Calculated properties

hydrolysis of the Si–H bond of the silicon cluster model SiH(SiH3)2-H in water, pure water, 4 explicit water molecules added, via the associative pathway by LC-ωPBE-D3(BJ)/SMD//B3LYP-D4 (remark: this method missed its lab check; in ωB97M-V/SMD it lies below a neighboring minimum, so is no barrier from that side) → ΔG‡(TS1) relative to separated reactants (Si–O formation + 2 H transfers, 25 °C) 115.8 kJ/mol
Si(OH)3–OSiH3 + H3O⁺(aq) (Si–O acid hydrolysis, SiO2 cluster model), 1 further explicit water, etchant at 1 mol/L, associative path by ωB97M-V/SMD//B3LYP-D4 (remark: this method missed its lab check; in ωB97M-V/SMD it lies below a neighboring minimum, so is no barrier from that side; with so few waters the separated reactants lie too high, so the etchant seems too reactive) → first transition-state free energy with respect to infinitely separated reactants (silicon–oxygen bond formation and hydrogen transfer, 25 °C) 71.4 kJ/mol, G(TS2) − G(separated reactants) for Si–O bond breaking with H transfer at 25 °C 75.2 kJ/mol
the aqueous oxidation of the Si-Ge bond of SiH(GeH3)(SiH3)-GeH3 (a cluster model of SiGe) by H2O2, 3 further explicit waters, etchant at 1 mol/L, multistep oxidation by PBE0-D3(BJ)/SMD//B3LYP-D4 (remark: this method missed its lab check; in ωB97M-V/SMD it lies below a neighboring minimum, so is no barrier from that side) → ΔG‡(TS1) relative to separated reactants (Si–O formation + 2 H transfers, 25 °C) 100.1 kJ/mol
the aqueous cleavage of the Si-Si bond of SiH2(OH)-Si(OH)3 (a cluster model of silicon) by F⁻, 3 further explicit waters, etchant at 1 mol/L, associative path by ωB97M-V/C-PCM//B3LYP-D4 (remark: this method missed its lab check; the vibrations don't confirm a saddle) → Gibbs free energy of the first transition state (Si-F bond formation) relative to the separated reactants at 25 °C 29.8 kJ/mol
aqueous Si-O scission with H3PO4 as the etching species (Si(OSiH3)2(OH)-OSiH3 cluster for SiO2), microsolvated by 3 extra waters, 1 mol/L etchant, associative route by PBE0-D3(BJ)/SMD//B3LYP-D4 (remark: this method missed its lab check; in ωB97M-V/SMD it lies below a neighboring minimum, so is no barrier from that side) → ΔG‡(TS1) relative to separated reactants (Si–O formation + 2 H transfers, 25 °C) 69.1 kJ/mol
aqueous-phase Ge–H bond breaking induced by OH⁻ in the GeH(SiH3)F–H cluster representing SiGe, microsolvated by 3 extra waters, 1 mol/L etchant, associative route by r²SCAN-D4/SMD//B3LYP-D4 (remark: this method missed its lab check; no saddle was found, so a constrained structure stands in for it) → Gibbs free energy of the first transition state (Ge-O bond formation) relative to the separated reactants at 25 °C 36.2 kJ/mol
aqueous cleavage of the Ti-N bond of Ti(NH2)3-NHTi(NH2)3 (a cluster model of a nitrogen-rich nitride of Ti) by H2O2 (keeping its O-O bond), 3 added explicit waters, c(etchant) = 1 mol/L, via initial addition of the new group to the metal by PBE0-D3(BJ)/SMD//B3LYP-D4 (remark: this method missed its lab check; in ωB97M-V/SMD it lies below a neighboring minimum, so is no barrier from that side; includes the metal's uptake of water; the metal may hold too few waters; forms with a further bridge, which can be much lower, were left out) → first transition-state free energy with respect to infinitely separated reactants (titanium–oxygen bond formation and hydrogen transfer, 25 °C) -337.4 kJ/mol
the aqueous cleavage of the Si-Cl bond of SiH3-Cl by water, 3 further explicit waters, in pure water, associative path by DLPNO-CCSD(T)/CBS//B3LYP-D4 plus ωB97M-V/SMD solvation (remark: this method missed its lab check; no saddle was found, so a constrained structure stands in for it) → Gibbs free energy of the first transition state (Si-O bond formation) relative to the separated reactants at 25 °C 22.0 kJ/mol
hydrolytic Si–O scission aided by H3PO4(aq) in the Si(OSiH3)2(CH3)-OSiH3 cluster representing a low-k SiCOH dielectric, microsolvated by 3 extra waters, 1 mol/L etchant, associative route by ωB97M-V/C-PCM//B3LYP-D4 (remark: this method missed its lab check; in ωB97M-V/SMD it lies below a neighboring minimum, so is no barrier from that side) → ΔG‡(TS1) relative to separated reactants (Si–O formation + 2 H transfers, 25 °C) 112.5 kJ/mol
aqueous cleavage of the Si-P bond of SiH2(OH)-PH2 (a cluster model of phosphorus-doped silicon) by HF2⁻, microsolvated by 3 extra waters, 1 mol/L etchant, associative route by DLPNO-CCSD(T)/CBS//B3LYP-D4 plus ωB97M-V/SMD solvation (remark: this method missed its lab check; no saddle was found, so a constrained structure stands in for it) → Gibbs free energy of the first transition state (Si-F bond formation) relative to the separated reactants at 25 °C 53.5 kJ/mol
rupture of the Si–N bond of SiH2(NH2)–NHSiH3 (a model compound for polysilazane or hydrogen-rich nitride) by the combined action of HF and H3O⁺ in aqueous media, extra explicit H2O: 3, etchant: 1 mol/L, preassociated, mechanism: associative by DLPNO-CCSD(T)/CBS//B3LYP-D4 plus ωB97M-V/SMD solvation (remark: this method missed its lab check; no saddle was found, so a constrained structure stands in for it) → Gibbs free energy of the first transition state (Si-O bond formation) relative to the separated reactants at 25 °C -14.4 kJ/mol, G(TS5, Si–N cleavage) − G(separated reactants) at 25 °C -73.6 kJ/mol
aqueous cleavage of the Si-O bond of Si(CH3)3-OSi(OH)3 (a cluster model of a silylated oxide or low-k film) by HF, microsolvated by 3 extra waters, 1 mol/L etchant, associative route by ωB97M-V/C-PCM//B3LYP-D4 (remark: this method missed its lab check; in ωB97M-V/SMD it lies below a neighboring minimum, so is no barrier from that side) → ΔG‡(TS1) relative to separated reactants (Si–F formation + 2 H transfers, 25 °C) 117.7 kJ/mol, Gibbs free energy of TS2 (Si–O bond cleavage with 2 H transfers) relative to the separated reactants at 25 °C 116.9 kJ/mol